We ran PBEsol ΔSCF on r2SCAN+rVV10 geometries on a surface Mo atom (bonded to 10 Mo, and to Si of the adsorbate; level with the adsorbate-free surface's top heavy atom; one of 4 alike) beside reacted SiCl2 (split into Si (on Mo) and 2 × Cl (on Mo)) on uncovered (110) face of molybdenum (coverage 0.89 per nm²) (remark: its lab check passed, but had no case like this; other products may be lower) and found that its Mo 3d5/2 binding energy (referenced to the Fermi level, calibrated to one measured line) is 227.63 eV and its E_B(Mo 3d5/2) − E_B(substrate Mo 3d5/2) is -0.26 eV.